Simulation summary

1. InGaZnO₄ (amorphous, low density, 5.24 g/cm³), O atom (neighbours Zn at 1.87 Å (which has 4 O), Zn at 1.97 Å (4 O), In at 2.06 Å (5 O); 2.54 Å from the defect) at interstitial H (charge 0; as H on metal; nearest metals Zn at 1.7 Å, In at 2.2 Å, Zn at 2.5 Å, Ga at 2.8 Å and In at 3.1 Å): HSE06 on r²SCAN geometries (remark: a learned potential made the glass; the structure isn't a minimum in HSE06; this form is never the stable one in HSE06) oxygen-17 isotropic hyperfine coupling (HFC) -25.6 MHz, ¹⁷O hyperfine tensor eigenvalue closest to zero -8.5 MHz, intermediate-magnitude principal value of the ¹⁷O hyperfine tensor -8.7 MHz, largest-magnitude principal value of the ¹⁷O hyperfine tensor -59.5 MHz
2. Au monomer on bare GaN(101̄0): rev-vdW-DF2 (remark: the same calculation in r2SCAN+rVV10 missed its lab check on barriers) lowest hopping diffusion barrier 0.394 eV, adatom migration barrier for hopping in the second most favourable direction 0.660 eV
3. Ca/Zr co-substituted wurtzite Al₀.₇₅Sc₀.₂₅N with cation-site fractions of 8.33% Ca and 8.33% Zr, unstressed single-domain crystal, disorder represented by a single Al₂₈Sc₁₂Zr₄Ca₄N₄₈ quasirandom cell: HSE06 hybrid DFT (remark: not checked against measurements) stiffness tensor element c11 276 GPa, stiffness tensor element c12 144 GPa, stiffness tensor element c13 129 GPa, stiffness tensor element c33 188 GPa, stiffness tensor element c44 95 GPa
4. gas-phase dissociative electron attachment e⁻ + GaMeEt → GaMe + C2H5⁻: CCSD(T)//ωB97X-D3(BJ) (remark: not checked against measurements) 0 K thermochemical threshold energy 1.41 eV